{"compound": "strontium cobalt fluoride SrCo7F16", "space_group": "No. 225", "method": "r²SCAN+U", "density [g/cm³]": 5.08, "energy above competing phases [meV/atom]": 79}
{"compound": "barium copper aluminum silicide BaCuAl4Si2", "space_group": "No. 166", "method": "DFT-r2SCAN", "density [g/cm³]": 3.63, "energy above competing phases [meV/atom]": 26, "cohesive energy [eV/atom]": 3.99, "states at Fermi level [per eV per atom]": 0.22}
{"compound": "BaSr2Ca2Si2N6", "space_group": "No. 15", "method": "DFT-r2SCAN", "density [g/cm³]": 4.22, "energy above competing phases [meV/atom]": 15, "cohesive energy [eV/atom]": 4.94}
{"compound": "Zn2GeSiAs4", "space_group": "No. 121", "method": "r²SCAN+rVV10", "density [g/cm³]": 5.07, "energy above competing phases [meV/atom]": 34, "cohesive energy [eV/atom]": 3.27}
{"compound": "Nb2O3(CO3)2", "space_group": "No. 12", "method": "DFT-r2SCAN", "density [g/cm³]": 3.30, "cohesive energy [eV/atom]": 6.27}
{"compound": "LiMg7Hg23BS32", "space_group": "No. 1", "method": "HSEsol", "density [g/cm³]": 6.39, "energy above competing phases [meV/atom]": 36}
{"compound": "Mg3SnO2(PO4)2", "space_group": "No. 14", "method": "r²SCAN+rVV10", "density [g/cm³]": 3.74, "energy above competing phases [meV/atom]": 55, "cohesive energy [eV/atom]": 5.45}
{"compound": "ordered Hf0.8Zr0.2Ni3", "space_group": "No. 123", "method": "DFT-r2SCAN", "density [g/cm³]": 11.06, "energy above competing phases [meV/atom]": 37, "cohesive energy [eV/atom]": 5.50, "states at Fermi level [per eV per atom]": 0.17}
{"compound": "AgAl11O17", "space_group": "P63/mmc", "method": "DFT-r2SCAN", "density [g/cm³]": 3.67, "energy above competing phases [meV/atom]": 44, "cohesive energy [eV/atom]": 6.24}
{"compound": "cesium scandium sulfide CsSc2S3", "space_group": "No. 164", "method": "DFT (LDA)", "density [g/cm³]": 4.16, "energy above competing phases [meV/atom]": 3, "states at Fermi level [per eV per atom]": 0.28}
{"compound": "P4S3I2", "space_group": "Pnma", "method": "r²SCAN+rVV10", "density [g/cm³]": 3.13, "energy above competing phases [meV/atom]": -6, "cohesive energy [eV/atom]": 3.07}
{"compound": "Pt5In3 intermetallic", "space_group": "No. 160", "method": "DFT-r2SCAN", "density [g/cm³]": 14.60, "energy above competing phases [meV/atom]": 34, "cohesive energy [eV/atom]": 4.97, "states at Fermi level [per eV per atom]": 0.32}
{"compound": "magnesium titanium nitride MgTi2N", "space_group": "No. 164", "method": "DFT-r2SCAN", "density [g/cm³]": 3.82, "energy above competing phases [meV/atom]": 48, "cohesive energy [eV/atom]": 5.01, "states at Fermi level [per eV per atom]": 0.66}
{"compound": "hafnium tantalum tungsten carbide Hf5Ta3W4C12", "space_group": "No. 12", "method": "DFT-r2SCAN", "density [g/cm³]": 14.24, "energy above competing phases [meV/atom]": 50, "cohesive energy [eV/atom]": 8.11, "states at Fermi level [per eV per atom]": 0.16}
{"compound": "tantalum mononitride (TaN)", "space_group": "No. 12", "method": "DFT-r2SCAN", "density [g/cm³]": 13.56, "cohesive energy [eV/atom]": 7.60, "states at Fermi level [per eV per atom]": 0.229, "experiment": "TaN (hexagonal, P-62m): cohesive energy = 7.8 eV per atom (atomization enthalpy at 298 K, thermochemical cycle); TaN (phase not stated): density = 14.4 g/cm³"}
{"compound": "ZrCuHg intermetallic", "space_group": "No. 62", "method": "DFT-r2SCAN", "density [g/cm³]": 10.89, "energy above competing phases [meV/atom]": 141, "cohesive energy [eV/atom]": 3.41, "states at Fermi level [per eV per atom]": 0.70}